crystal & symmetry & method & isochoric specific heat at 298 K [J/(g K)] \\
\hline
Tl₂PaBr₆ & P2₁/c, No. 14 & r2SCAN+rVV10 & 0.197 \\
Sr₃GdRhO₆ & R-3c, No. 167 & DFT-r2SCAN & 0.371 \\
cubic GaAs & - & DFT-r2SCAN & 0.320 \\
SrTeO₃ & P2₁/c, No. 14 & DFT-r2SCAN & 0.386 \\
NiMnSe₂ & P-3m1, No. 164 & DFT-r2SCAN & 0.352 \\
Mn₂PdO₆ & C2/m, No. 12 & r2SCAN+U+rVV10 & 0.494 \\
Li₂AgSbS₄ & I-4, No. 82 & DFT-r2SCAN & 0.479 \\
MgInGaS₄ & I-4, No. 82 & DFT-r2SCAN & 0.462 \\
Y3ScO6 & R-3 & DFT-r2SCAN & 0.486 \\
CoAl₃O₆ & R3, No. 146 & r2SCAN+U & 0.671 \\
YMnAlS₄ & Imma, No. 74 & DFT-r2SCAN & 0.526 \\
CdSn₂F₆·6H₂O & P-1, No. 2 & r2SCAN+rVV10 & 0.689 \\
ordered Ba₂AuAs₀.₅P₀.₅ & P2/m, No. 10 & r2SCAN+rVV10 & 0.186 \\
Ga4B6O15 & R3 & DFT-r2SCAN & 0.623 \\
ordered Mg₀.₇₅Hg₀.₂₅S & P-43m, No. 215 & DFT-r2SCAN & 0.443 \\
CaSO3 & P21/c & DFT-r2SCAN & 0.741 \\
La₂SiO₅ & C2/c, No. 15 & DFT-r2SCAN & 0.389 \\
BaCaFeN₂ & C2/m, No. 12 & DFT-r2SCAN & 0.403 \\
CaIn₂F₈ & C2/m, No. 12 & DFT-r2SCAN & 0.557 \\
Sr₂SnO(PO₄)₂ & C2/c, No. 15 & DFT-r2SCAN & 0.482 \\
CaYAgTe3 & Pnma & r2SCAN+rVV10 & 0.235 \\
Tb₃CuSiS₇ & P6₃, No. 173 & DFT-r2SCAN & 0.336 \\
Sr₃TeO₆ & P2₁/c, No. 14 & DFT-r2SCAN & 0.412 \\
Bi₂MgSe₄ & R-3m, No. 166 & r2SCAN+rVV10 & 0.223 \\
vacancy-ordered double perovskite Rb₂PdBr₆ & - & r2SCAN+rVV10 & 0.288 \\
Y₂HfS₅ & Pnma, No. 62 & DFT-r2SCAN & 0.352 \\
beta-Be(OH)₂ & - & DFT-r2SCAN & 1.30 \\
C₁₀H₁₀Br₄MnN₂ & C2/c, No. 15 & r2SCAN+rVV10 & 0.552 \\
SrLaAgS3 & P21/m & r2SCAN+rVV10 & 0.328 \\
PtP2O6 & Pmna & DFT-r2SCAN & 0.392 \\
ZrOTe & P4/nmm & r2SCAN+rVV10 & 0.275 \\
LiMgVO₄ & Cmcm, No. 63 & DFT-r2SCAN & 0.858 \\